First-principles data

Calculations on a (10-11) film of Co2PtNi2 (about 9 Å thick (on the ordered crystal's own axes), with Fe for the outermost Co) with HSE yield a calculated band gap of 0.00 eV.

With DD-PBE0, we obtain for Y2STeSe [#8] a calculated band gap of 2.24 eV.

With r²SCAN, we obtain for a (101) thin film of Mg3AuAg2 (parent-cubic {310} orientation, with a thickness of about 9 Å) a calculated band gap of 0.00 eV.

With HSE, we obtain for ordered K0.4Li0.6Br [#12] a calculated band gap of 5.67 eV.

With PBEsol+DMFT, we obtain for FePt4Pd4 [I4/mmm] a calculated band gap of 0.00 eV.

Calculations on the (11-20) surface plane of rubidium hexafluorohafnate [#164] (slab thickness = 9.1 Å) with N12-SX yield a calculated band gap of 7.93 eV.

With HSE, we obtain for the (0001) surface of Pd3In [P63/mmc] (11.3 Å film) a calculated band gap of 0.00 eV.

With HSE, we obtain for the (010) surface of MgZn2SSe2 [Imm2] (10.0 Å film) a calculated band gap of 3.07 eV.